First-principles data

[HISS] Sn substituting for In near the a-HfO2/a-In2O3 interface, 0.3 Å into the amorphous In2O3 from interface 1 (remark: one site in one model; shallow levels aren't counted): equilibrium charge state over the entire bandgap of amorphous In2O3 = 1 e